Calculated properties

Task: estimate the TASK result for In2S3 [R-3c] (-3% biaxial strain in the (11-20) plane).
Answer: calculated energy gap 1.96 eV
Measurements on unstrained In2S3 (I41/amd) find a band gap of 2.1 eV.

Task: estimate the PBEsol result for GaIn2Te3 [P-3m1] (ε_biax = -1% in the (0001) plane).
Answer: calculated energy gap 0.00 eV

Task: estimate the GLLB-SC result for BeO [I4/m].
Answer: calculated energy gap 10.42 eV
In the lab, BeO (P63mc) shows a band gap of 10.59 eV (ground-state structure, not zinc-blende; at Γ).

Q: What does WC give for Cs2SeSO5 [P1]?
A: The calculated energy gap is 3.67 eV.

Task: estimate the HSE06 result for PtIr2Hf [Cmmm].
Answer: calculated energy gap 0.00 eV

Q: What does r²SCANh give for Cd2KCsSPo2 [Cm] (+3.6% biaxial (001) strain at constant perpendicular cell length)?
A: The calculated energy gap is 1.80 eV.

Q: What does rev-vdW-DF2 give for LaPO4 [I41/a] (in the unit cell of LaAsO4)?
A: The calculated energy gap is 3.86 eV.
In experiments on unstrained LaPO4 (P21/c), the band gap is 8.7 eV.

Task: estimate the HISS result for GaTi6Sb [Pm-3].
Answer: calculated energy gap 0.00 eV

Q: What does r2SCAN give for Tl2Ru3IrSc6 [I4mm]?
A: The calculated energy gap is 0.00 eV.

Q: What does HSE06 give for InKSTe [Cc]?
A: The calculated energy gap is 2.51 eV.

Q: What does HSE06 give for VRh [Cmmm] (+0.8% uniaxial strain along [001])?
A: The calculated energy gap is 0.00 eV.

Task: estimate the r2SCAN result for Ge9Si [R3m].
Answer: calculated energy gap 0.53 eV